- bare TiN(100), MoO2Cl2 adsorbed on a full inhibitor layer of thiophene (bound by thiophene → C4H3S* + ½ H2; 3.9 per nm²), less one molecule per cell,, 1.78 nm² cell: r2SCAN+rVV10 shortest distance from the molecule's Mo to the surface's N 2.13 Å, shortest distance from the molecule's O to the surface's Ti 1.76 Å, height of the precursor's Mo above the undisturbed layer's top heavy atom -2.4 Å, net Bader charge of the adsorbed molecule -1.26 e